Computed values

| Formula | Case | Theory | Remark | Defect-induced initial-state In 3d core-level shift for one atom 3.0 Å from the defect center [eV] | Defect-induced initial-state O 1s core-level shift for one atom 3.2 Å from the defect center [eV] | Defect-induced initial-state Ga 2p core-level shift for one atom 3.4 Å from the defect center [eV] | Defect-induced ΔE_B(O 1s) (initial state, one atom 3.4 Å from the defect center, lower of 2 distinct values there) [eV] | Initial-state ΔBE(O 1s) due to the defect (single atom, higher ΔBE of 2 site types 3.4 Å from defect center) [eV] | Defect-induced initial-state O 1s core-level shift for one atom 3.6 Å from the defect center [eV] |
|---|---|---|---|---|---|---|---|---|---|
| all-amorphous SiO2-on-InGaZnO4 stack | O vacancy with added N (charge +5; 0.9 Å into the amorphous InGaZnO4 from the interface; nearest its centre are N at 0.0 Å, O at 1.2 Å and O at 1.3 Å) in a stack | PBEsol on HSE06 geometries | atoms' shifts narrowly missed their lab check; one small model of the interface; includes a wider rearrangement of the stack; an unsure alignment; atoms move off their sites | 0.73 | 0.60 | 0.65 | 0.59 | 0.89 | 0.55 |